crystal, symmetry, system, functional, remark, result
HfO2, "Pca21, #29", "substitutional carbon on the oxygen site complexed with substitutional zirconium on the hafnium site (C_O–Zr_Hf), charge +1, spin 1/2, on the O site with 4 Hf at a mean 2.18 Å, about C1 symmetry, nucleus: C with 1 O at 1.43 Å, 3 Hf at 2.22 to 2.52 Å and 1 Zr at 2.25 Å, part of the defect and with the most spin", PBEsol on HSE06 geometries, the electron may be partly the host's own, A_iso(¹³C) 43.9 MHz; axial component b of the carbon-13 hyperfine tensor (A∥ = a + 2b) 56.2 MHz; Voronoi atomic spin population ρ 0.585 electrons
alpha-Al2O3, R-3c, "Mg on Al's site next to Zn on Al's site, charge -1, spin 1/2, about C1 symmetry, nucleus: O with 3 Al at 1.83 to 1.94 Å and 1 Zn at 1.92 Å, 3.92 Å from the atom with the most spin", r2SCAN on HSE06 geometries, "HSE06, which gave the structure, may spread the hole too far", electric quadrupole interaction constant eQV_zz/h of O-17 2.69 MHz; Voronoi atomic spin population ρ 0.092 electrons
bare NiO(100), -, "ligand transfer O* + SF4 → O-SF3* + F*, which hands F to a top Ni atom (originally bonded to 5 O), 1.38 nm² cell", r2SCAN+rVV10, -, "ZPE correction to the activation energy from the adsorbed state 0.00 eV; zero-point energy correction to the transition-state energy, relative to the separated reactants 0.01 eV; zero-point vibrational energy correction to the adsorption energy before reaction 0.01 eV; zero-point correction to ΔEr, infinitely separated reactants to product 0.02 eV"
amorphous In-Ga-Zn oxide (In:Ga:Zn = 2:1:3), -, "O atom (bonded to 3 In and 1 Zn at 2.10 to 2.26 Å), defect-free, quenched sample 5", DFT (r2SCAN), such values missed their lab check; a learned potential made the glass, nuclear quadrupole coupling constant C_Q of ¹⁷O 2.62 MHz; quadrupolar asymmetry 0.34
TaN, "Fm-3m, #225", "self-supporting film (orientation (110), thickness 0.78 nm), 5 atomic layers, 300 K, current along [1-10], by projection on atomic spheres", DFT (r2SCAN), "magnetic here, unlike the bulk, perhaps spuriously", fraction of the ballistic conductance carried by layer 1 from the top (Ta/N) 24.8 %; fraction of the ballistic conductance carried by layer 2 from the top (Ta/N) 17.5 %; fraction of the ballistic conductance carried by layer 3 from the top (Ta/N) 15.3 %
SiO2 (amorphous) on MoS2 (monolayer), -, added F atom (bonded to 1 S at 1.57 Å; 0.2 Å into the monolayer MoS2 from the interface) at an S vacancy with added 2 F (charge +2; 1.2 Å into the monolayer MoS2 from the interface) in a stack, HSE06 on HSE06+D3(BJ) geometries, one small model of the interface, F IAO charge (ground state) -0.40 e
amorphous In-Ga-Zn-O (In:Ga:Zn = 2:1:2), -, "In atom (with a share of the trapped electrons; neighbours O at 2.05, 2.21 and 2.22 Å; nearest metal Zn at 2.71 Å; 3.73 Å from the defect) at interstitial H (charge -1; as a hydroxyl; nearest metals In at 2.7 Å, Zn at 2.7 Å, Zn at 2.7 Å, Ga at 2.9 Å and Zn at 3.0 Å)", r2SCAN ΔSCF, "not checked against measurements; a learned potential made the glass; metals trap two of the electrons, and in HSE06 such forms are almost never as stable as charge +1; includes a lasting rearrangement of the glass; without the cell's charged background, about 0.2 eV higher per unit of positive charge", ΔBE(In 3d) relative to the In mean in the defect-free film -0.34 eV
hydrogen-passivated Si(100)-2×1 surface with one H bonded to each dimer Si atom, -, "reaction Si-H* + BEt3 → Si-BEt2* + C2H6 (ligand exchange on a hydrogen-ended surface), 1.18 nm² cell", RPBE//r2SCAN+rVV10, not checked against measurements, adsorption energy prior to reaction (negative values indicate binding) 0.41 eV; reaction energy from separated reactants to separated products 0.08 eV; overall reaction energy at the most favourable site found (isolated reactants → isolated products) 0.12 eV; pre-desorption reaction energy E_rxn (vs. separated reactants) 0.23 eV; desorption energy of the gaseous byproduct -0.15 eV
zinc-blende ZnS, -, "hydrogen interstitial defect complexed with a hydrogen interstitial defect (H_i–H_i), charge 0, D2d symmetry, local vibrational mode: the 3rd highest of 4, mainly a rattling of the whole H2 molecule", DFT (r2SCAN), -, "harm. freq. 660 cm-1; harmonic vibrational frequency (64-site supercell, single k-point) 662 cm-1; harmonic vibrational frequency of the doubly deuterated defect (both H → D) 479 cm-1"
interstitial H near the interface of Al2O3 on Ge(001), -, "0.3 Å into the Ge from interface 2, the lower (001) face of Ge against Al2O3, bonded to 1 O at charge +1, bonded to 1 O at charge -1", DFT (r2SCAN), "one site in one model; shallow levels aren't counted; the H stays a proton, with its electrons on the stack's own atoms; its depth differs with its charge", energetically favored charge state with EF at the VBM of germanium 1 e; charge state of lowest formation energy at the Ge conduction band minimum -1 e
"4H-SiC (11-20), clean", -, "Zn atom (in C2H5Zn; bonded to C, and to 2 C and 2 Si of the surface) of reacted ZnEt2 (split into C2H5Zn (on C and Si) and C2H5 (on Si)), coverage 0.93 per nm²", r2SCAN on r2SCAN+rVV10 geometries, other products may be lower, "Bader charge on Zn in the ground state 0.94 e; Bader charge on core-ionised Zn, counting the hole's positive charge 1.42 e; screening electrons gained by the adsorbate with the core hole (Bader count, which overstates charge transfer) 0.38"
Ga-site vacancy close to the SiO2/GaN(1-100) interface, -, "1.5 Å into the GaN from interface 2, at a site bonded to 4 N", hybrid DFT (HSE06), one site in one model; this method missed its lab check, vertical charge transition level above the GaN VBM (charge 0 → -1) 1.92 eV; relaxation energy after the vertical transition from charge 0 to -1 0.61 eV; vertical charge transition level above the GaN VBM (charge -1 → 0) 0.73 eV; relaxation energy after the vertical transition from charge -1 to 0 0.59 eV; mass-weighted distortion ΔQ (0/-1) 2.1 amu^½ Å
InP, -, "interstitial phosphorus (P_i), charge 0, Cs symmetry, local vibrational mode: the 2nd highest of 3 found about its light atoms, in a phonon gap", RPBE at r2SCAN's lattice, "its lab check passed, but had no case like this", "harmonic vibrational frequency (64-site supercell, single k-point) 277 cm-1"
gas-phase formation of Ta(OH)2I3 and HI from Ta(OH)I4 and H2O by protonolysis, -, -, CCSD(T)//ωB97X-D3(BJ), the same calculation in ωB97M-V missed its lab check on transition metals' reaction enthalpies, heat of reaction ΔH at 298 K -20.9 kJ/mol
amorphous gallium zinc oxide with an atomic Ga:Zn ratio of 5:1, -, "O atom (bonded to 3 Ga; 3.11 Å from the defect) at interstitial H (charge -1; as a hydroxyl; nearest metals Ga at 2.3 Å, Ga at 2.5 Å, Ga at 2.6 Å, Zn at 2.7 Å and Ga at 2.9 Å)", HSE06 on r2SCAN geometries, such values missed their lab check; a learned potential made the glass; metals trap two of the electrons, nuclear quadrupole coupling constant C_Q of ¹⁷O 5.97 MHz
"AlN(10-10) with coadsorbed NH2 and H, one on each first-layer Al and N atom, respectively", -, "F atom (bonded to Al of the surface; accepting an H bond from N) of reacted WF6 (split into F5H2NW (with NH2 from the slab, on N) and F (on Al)), coverage 1.08 per nm²", r2SCAN+rVV10, other products may be lower, length of the F-Al bond to the substrate 1.68 Å; r(H···A) as hydrogen-bond acceptor from N–H 2.12 Å; height above the topmost non-hydrogen atom of the adsorbate-free surface -0.2 Å